Simulation summary

| Formula | Case | Method | Remark | Cartesian IFC between the bonded atoms in the bond direction [eV/Å²] |
|---|---|---|---|---|
| AlN(10-10), with one NH2 on each top Al and one H on each top N | band of the N-H stretch of weakly hydrogen-bonded NH bonded to Al and Hf (one mode per cell) at the reacting site after the step N-H* + Hf(NMe2)4 → N-Hf(NMe2)3* + HNMe2, 0.9 nm² cell | r2SCAN+rVV10 | noisy force constants; the product may have lower forms | 38.2 |